The reaction H* + H* → H2(g) (recombinative desorption) at the two atoms of one dimer (Si-H and Si-H) on Si(001)-2×1 surface with a single subsurface As atom beneath the reactive site, otherwise clean (slab model with a 2.36 nm² lateral cell) was studied in transition-state theory on RPBE//r2SCAN+rVV10 (remark: r2SCAN+rVV10 missed its lab check on barriers), where its log10 k (k in s⁻¹) at 400 °C equals -4.4, its log10 k (k in s⁻¹) at 600 °C equals -0.3, its log10 k (k in s⁻¹) at 800 °C equals 2.3 and its log10 k (k in s⁻¹) at 1000 °C equals 4.1.